With DD-r2SCANH, we obtain for a neutral missing germanium atom in Li$_2$ZnGeO$_4$ in Pmn2$_1$ (supercell of 32 atoms) (remark: doubtful) a computed widest gap near the Fermi level of 4.803 eV.
With HSE06, we obtain for a (111) slab of Ra$_2$Sn in Fm-3m (19.6-Å-thick slab) a surface energy of 0.28 J/m².
With PET-OMat-S (machine-learned potential), we obtain for neutral indium on the copper site (site 3 of 3) in MgCu$_9$In$_2$ in C2/m (relative to the pure elements, supercell of 36 atoms) a defect formation energy of 0.26 eV.
With PBEsol, we obtain for a neutral missing copper atom in Ag$_5$Cu in P4/mmm (supercell of 24 atoms) a density of states within about 0.4 eV of the Fermi level of 0.284 states/eV per atom.
With LDA, we obtain for Ru$_5$Co in R32 a density of states within about 0.4 eV of the Fermi level of 0.969 states/eV per atom.
Calculations on Fe$_5$Ga$_3$ in Cmmm with SevenNet-l3i5 (machine-learned potential) yield a volume of 12.5 Å³ per atom.
With HSE06, we obtain for a (11-20) slab of Rb$_2$O in R-3m (4.2-Å-thick slab) (remark: doubtful: the cells may differ in a second way, such as a distortion that only some of them made, so their differences needn't come from the stated change) a computed smallest direct gap of 1.117 eV.
With HSE06, we obtain for a (110) slab of ordered Ta$_{0.2}$Nb$_{0.8}$Mo in P4/mmm (9.0-Å-thick slab) (remark: doubtful) a density of states within about 0.2 eV of the Fermi level of 0.702 states/eV per atom.